Computed values

Cr₃CN₂ (space group Immm)
functional: DFT (PBE)
density of states within about 0.2 eV of the Fermi energy: 0.814 states/eV per atom
DOS spin polarization near E_F: 41.74 %
largest atomic spin magnetic moment: 1.516 Bohr magnetons

LiBiGe2O6 (space group P4/mmm)
functional: SevenNet-0 (machine-learned potential)
min. optical phonon freq. at Γ (imag. as negative): -259.4 cm⁻¹

magnesium zirconium trioxide (MgZrO₃) (space group Cm), biaxially strained by -3.6% in the (001) plane, cell otherwise fixed
functional: r2SCAN meta-GGA
average nearest-neighbour interatomic distance: 1.985 Å
smallest first-neighbour distance of zirconium: 1.957 Å
maximum first-shell Zr–neighbour separation r_max: 2.254 Å

ThPt₂Si₂ (space group P4/nmm), ε_biax = -3% in the (001) plane
functional: CHGNet 0.3.0 (machine-learned potential)
elastic strain energy: 8.762 meV atom⁻¹
average in-plane stress (σ_xx + σ_yy)/2 (tensile > 0): -2.678 GPa

W₂MoO₉ (space group Cmmm), biaxially strained by -2.25% in the (001) plane, cell otherwise fixed
functional: DFT (PBEsol)
remark: doubtful: the gap is so narrow that the bands may be inverted
average electron effective mass: 0.22 m0

B1 cadmium(II) telluride
functional: DFT (PBE)
formation enthalpy: -0.28 eV atom⁻¹
experimental value: CdTe (F-43m): formation enthalpy = -92.5 kJ/mol (single crystal, 298 K)

W₄FeNiP₆ (space group C2/m)
functional: DFT (PBE)
net spin moment: 0.00 μ_B/atom

VWO₅ (space group I4mm), cell parameters taken from HfWO₅
functional: DFT (PBEsol)
N(E_F): 0.373 states/eV per atom
DOS spin polarization near E_F: 89.80 %
largest atomic spin magnetic moment: 0.946 Bohr magnetons